With r²SCAN, we obtain for the (0001) surface of Ca5V3O12(O2) (P63/m) (ending in half a plane of Ca over 3 O and Ca3V3O6 and, on the other side, ending in O over half a plane of Ca and 3 O) a mean surface energy γ of 0.75 J m⁻² and an average tensile surface stress (τ_11 + τ_22)/2 of 1.2 N/m.
Calculations on a Na dopant on a Sr site in Sr2MgH6 (P-3m1, trigonal) with r2SCAN with HSE06 band edges yield a (+/-) transition level above the valence band of 1.28 eV and a (+/-) transition level below the conduction band of 2.45 eV.
With HSE, we obtain for the As–vacancy complex (As(Te)–v(Te)) in zinc-blende CdTe a pair binding energy (positive means attraction) for (As(Te)–v(Te))• formed from As(Te)′ + v(Te)•• of 0.62 eV.
Calculations on SiAsSe3 (R-3, rhombohedral) with r2SCAN+rVV10 yield an average volume per atom of 26 Å³ per atom.
Calculations on CaPtSn(101) (Pnma, orthorhombic) (outermost layer Ca, subsurface Pt, Ca and Sn) with r²SCAN yield a surface energy σ of 0.8 J m⁻².
With r2SCAN+U, we obtain for CrNbF6(110) (I4/mmm, tetragonal) (outermost layer half a layer of F, subsurface CrNbF4) an outward relaxation of surface F atoms relative to the slab center of -0.08 angstrom.
Calculations on interstitial N in Ga3AlN4 (Pm, monoclinic) with r2SCAN with HSE06 band edges (remark: further charges may be stable) yield a (0/-) acceptor level above the valence band of 2.38 eV and a (0/-) acceptor level below the conduction band of 1.34 eV.
Calculations on a missing Y atom in trigonal Y2O2S (at the defect's most favorable μ limit) with r2SCAN with HSE06 band edges (remark: further charges may be stable) yield a defect formation energy at the valence band maximum (q = +3) of 1.35 eV, a defect formation energy at the valence band maximum (q = +2) of 3.31 eV, a defect formation energy at the valence band maximum (q = +1) of 3.54 eV, a defect formation energy at the valence band maximum (q = 0) of 5.43 eV, a defect formation energy at the valence band maximum (q = -1) of 6.49 eV and a defect formation energy at the valence band maximum (q = -3) of 8.63 eV.